When the point defect Zn_Al (6-fold site) in rhombohedral Al₂O₃ (aluminum(III) oxide) (R3m, rhombohedral) (1-in-14 replacement) is calculated with SevenNet-0 (machine-learned potential), the substitution energy is 4.62 eV.
We ran PET-OMAD-S (machine-learned potential) on Ga substituting for Si (next to 2 C) in Si3C (P-4m2) (under +1.2% of biaxial strain in the (001) plane, 1 in 24) and found that its substitution energy is 0.25 eV.
When the point defect In_Sn in cubic PbSe₄Sn₃ (Pm3̄m, cubic) (1-in-12 replacement) is calculated with PBEsol, the substitution energy is 0.17 eV.
When In substituting for Zn in Cu2ZnSiSe4 (I-4) (1 in 4) is calculated with LDA (remark: doubtful: it includes the strain energy of another functional's geometry), the substitution energy is 1.53 eV.
When the point defect Al_In in tetragonal InPPt₅ (P4/mmm, tetragonal) (1-in-4 replacement) is calculated with PBE, the substitution energy is -1.16 eV.
When K substituting for Ba in BaCaAl8 (Cmmm) (1 in 4) is calculated with PBE, the substitution energy is 1.30 eV.
We ran PET-OMat-S (machine-learned potential) on the point defect Sn_As in AlAs (aluminium arsenide) (1-in-16 replacement) and found that its substitution energy is 2.25 eV.
We ran LDA on Sn substituting for Ge in GeSb2Te4 (R-3m) (1 in 4) and found that its substitution energy is -0.41 eV.
We ran PET-OMat-S (machine-learned potential) on Pd substituting for Rh in Li4RhH4 (I4/m) (1 in 4) and found that its substitution energy is 0.43 eV.
We ran rev-vdW-DF2 on the point defect In_Pt (site 2 of 3) in trigonal Pt₃SSe₅ (P3m1, trigonal) (1-in-12 replacement) and found that its substitution energy is -0.27 eV.
When the point defect Zr_Y in tetragonal InN₄Sc₂Y (I4̄m2, tetragonal) (1-in-4 replacement) is calculated with MACE-MPA-0 (machine-learned potential), the substitution energy is -0.60 eV.
We ran r²SCAN on the point defect S_P in cubic ordered InSb₀.₂₅P₀.₇₅ (P4̄3m, cubic) (1-in-12 replacement) and found that its substitution energy is 0.00 eV.
When the point defect Ag_Ir (next to 3 Ga and 6 Th) in trigonal GaIrTh (P31m, trigonal) (1-in-9 replacement) is calculated with PET-OMat-S (machine-learned potential), the substitution energy is 1.85 eV.
We ran PET-OMat-S (machine-learned potential) on Si substituting for As (next to 3 Ga and 1 In) in In3GaP2As2 (R3m) (1 in 8) and found that its substitution energy is 1.18 eV.
We ran PBE on the point defect Hg_Al in tetragonal AlCu₂GaS₄ (I4̄, tetragonal) (1-in-4 replacement) and found that its substitution energy is 2.88 eV.
We ran MACE-MPA-0 (machine-learned potential) on the point defect Pd_Pt in hcp platinum (1-in-36 replacement) and found that its substitution energy is -0.10 eV.
We ran LDA on Al substituting for Zn in zinc-blende ZnSe (F-43m) (1 in 16) (remark: doubtful: it includes the strain energy of another functional's geometry) and found that its substitution energy is 0.99 eV.
We ran SevenNet-0 (machine-learned potential) on the point defect Ta_Ti in monoclinic NbSi₄Ti (C2, monoclinic) (1-in-5 replacement) and found that its substitution energy is 0.44 eV.
When the point defect Ga_Si (site 1 of 5) in trigonal C₅GeSi₅Sn (P3m1, trigonal) (1-in-20 replacement) is calculated with LDA (remark: doubtful: it includes the strain energy of another functional's geometry), the substitution energy is 0.63 eV.
When Ga substituting for Hg (site 1 of 2) in MgHg4Te5 (F222) (1 in 12) is calculated with PET-OMAD-S (machine-learned potential), the substitution energy is -0.22 eV.
We ran PBEsol+D3(BJ) on Al substituting for Ge in GeSiC2 (P-6m2) (1 in 9) (remark: doubtful: it includes the strain energy of another functional's geometry) and found that its substitution energy is 0.43 eV.
When the point defect Ge_Si (site 2 of 2) in tetragonal HfO₈Si₂Zr (I4̄m2, tetragonal) (1-in-8 replacement) is calculated with r²SCAN, the substitution energy is 3.95 eV.
When the point defect As_Si (next to 6 Co, 1 Ru and 6 Si) in rhombohedral Co₃RuSi₄ (R3, rhombohedral) (1-in-16 replacement) is calculated with PBEsol, the substitution energy is 1.23 eV.
When Zn substituting for Cd in CdAl2HfO6 (P-3m1) (1 in 4) is calculated with MACE-MPA-0 (machine-learned potential), the substitution energy is -0.35 eV.
When the point defect P_S (next to 3 Zr) in hexagonal S₄VZr (P6̄m2, hexagonal) (+1% biaxial strain in the (0001) plane, 1/16 doping) is calculated with r²SCAN (remark: doubtful: it includes the strain energy of another functional's geometry), the substitution energy is 2.73 eV.
We ran PBEsol on Al substituting for Ge (site 3 of 3) in Ge3Si3N8 (Cc) (1 in 6) (remark: doubtful: it includes the strain energy of another functional's geometry) and found that its substitution energy is -1.28 eV.
When the point defect O_N (site 1 of 3) in rhombohedral ordered Zr₀.₂Ti₀.₈N (R3̄m, rhombohedral) (1-in-20 replacement) is calculated with PBEsol, the substitution energy is -1.58 eV.
When the point defect Zn_In in chalcopyrite copper indium selenide (1-in-8 replacement) is calculated with LDA (remark: doubtful: it includes the strain energy of another functional's geometry), the substitution energy is 0.03 eV.
We ran SCAN on the point defect Ba_Rb in vacancy-ordered double perovskite rubidium hexabromostannate(IV) (1-in-8 replacement) (remark: doubtful: it includes the strain energy of another functional's geometry) and found that its substitution energy is -1.90 eV.
When the point defect Ge_Si (14-fold site) in orthorhombic Si₄TaTi (F222, orthorhombic) (1-in-24 replacement) is calculated with r2SCAN+rVV10 (remark: doubtful: it includes the strain energy of another functional's geometry), the substitution energy is 0.41 eV.
When the point defect Se_Bi (site 2 of 2) in tetragonal Bi₂Pt₂ScY (P4̄m2, tetragonal) (1-in-8 replacement) is calculated with PET-MAD-S 1.6+D3(BJ) (machine-learned potential), the substitution energy is -0.02 eV.
We ran PBEsol on the point defect Cd_Sn (next to 14 Li) in orthorhombic Li₇Sn₂ (Cmmm, orthorhombic) (1-in-8 replacement) and found that its substitution energy is 1.49 eV.